Simulation summary

Mn_6 cluster on graphene, lowest flat-lying form; r2SCAN+rVV10 (remark: the flat form may be barely stable, or a saddle); minimum Mn–Mn distance within the cluster: 2.39 Å; shortest adsorbate–C(surface) distance: 2.16 Å; Bader charge transfer from the cluster to the support (positive when the cluster loses electrons): 1.90 e; sum of the Hirshfeld spin moments of the cluster atoms: 6.6 μ_B; metal–support adhesion energy of the whole cluster, with the free cluster held in its adsorbed shape (positive if bound): 1.59 eV
a 3-atom Mn cluster on TiN(111), with a full layer of NH in the places of the next N, lowest flat-lying form; r2SCAN+rVV10 (remark: its magnetic state differs between methods; an idealized termination); minimum Mn–Mn distance within the cluster: 2.85 Å; shortest adsorbate–N(surface) distance: 2.07 Å; Bader charge transfer from the cluster to the support (positive when the cluster loses electrons): 2.47 e; sum of the Hirshfeld spin moments of the cluster atoms: 4.5 μ_B; metal–support adhesion energy of the whole cluster, with the free cluster held in its adsorbed shape (positive if bound): 5.15 eV
a 3-atom Mn cluster on bare AlN(10-10), lowest flat-lying form; r2SCAN+rVV10 (remark: the flat form isn't level); minimum Mn–Mn distance within the cluster: 2.64 Å; shortest adsorbate–N(surface) distance: 2.13 Å; Bader charge transfer from the cluster to the support (positive when the cluster loses electrons): 0.90 e; sum of the Hirshfeld spin moments of the cluster atoms: 4.5 μ_B; metal–support adhesion energy of the whole cluster, with the free cluster held in its adsorbed shape (positive if bound): 6.09 eV